Simulation summary

| formula | space group | system | theory | remark | result |
|---|---|---|---|---|---|
| B2 YCu(110) surface | - | film 14.5 angstroms in thickness | PBEsol | - | density of states within about 0.2 eV of the Fermi energy 0.750 states/eV per atom |
| orthorhombic WVO4(100) surface | Cmmm | film 10.0 angstroms in thickness | PBE | - | density of states within about 0.2 eV of the Fermi energy 0.427 states/eV per atom; spin polarization near EF 55.64 % |
| monoclinic RuPtGeSi | P21 | - | PET-OMat-S (machine-learned potential) | - | bulk modulus B0 185 GPa |
| LTO lanthanum copper oxide | - | neutral V_{La}, 28-atom supercell, elemental reference states | r²SCAN | doubtful: it includes the strain energy of another functional's geometry | formation enthalpy 9.49 eV |
| monoclinic Mg3Zn2O5(100) surface | C2/m | film 17.1 angstroms in thickness | LDA | - | IP 4.31 eV |
| tetragonal KCdSb | P4/nmm | Ge_{Sb}, 1 in every 8 substituted | LDA | - | ΔE_sub 0.93 eV |
| hexagonal Ni2Al5 | P63/mmc | Pt_{Ni} (9-fold site), 1 in every 8 substituted | LDA | doubtful: it includes the strain energy of another functional's geometry | ΔE_sub -0.53 eV |
| Mo4GaS8 | F-43m | Ru substituting for Mo, 1 in 8 | PBE | - | density of states within about 0.4 eV of the Fermi energy 0.257 states/eV per atom |
| monoclinic LaAlTa2O8 | Cm | - | r²SCAN | doubtful | calculated band gap 3.72 eV |
| monoclinic TiNb5C3N3 | Cm | - | PET-OMat-S (machine-learned potential) | - | ΔEf -0.87 eV/atom |
| rock-salt titanium(III) nitride | Fm-3m | - | r²SCAN | - | density of states within about 0.2 eV of the Fermi energy 0.413 states/eV per atom; average Fermi velocity 7.238 10⁵ m/s |
| tetragonal Sr2SnBiP2 | P4mm | - | r2SCAN+SOC | - | density of states within about 0.4 eV of the Fermi energy 0.221 states/eV per atom |
| β-trigermanium tetranitride(0001) surface | - | film 4.7 angstroms in thickness | LDA | - | calculated band gap 0.28 eV |
| cubic NaPd3O4 | Pm-3n | - | r²SCAN | doubtful | density of states within about 0.4 eV of the Fermi energy 0.387 states/eV per atom |
| B3 beryllium selenide | - | - | LAK | - | atomic volume 17.6 Å³ per atom |
| tetragonal W3MoO12 | P4mm | neutral V_{W} (site 2 of 3), supercell size: 32 atoms | PBE | - | net spin magnetisation per cell 1.952 μB; highest spin magnetic moment among all atomic sites 0.252 μB |